Simulation summary

| crystal | symmetry | case | method | min. optical phonon freq. at Γ (imag. as negative) [cm-1] |
|---|---|---|---|---|
| tetragonal GeHfSe4 | I4_1/a, tetragonal | +1.2% [100] uniaxial strain | DFT (PBEsol) | 49.95 |
| monoclinic elemental chlorine | P2_1/c, monoclinic | - | rVV10 | 63.70 |